Simulation summary

When ordered CuTa₀.₅Nb₀.₅S₃ [Pmc2₁] is calculated with PBEsol, the calculated VBM–CBM gap is 0.3 eV.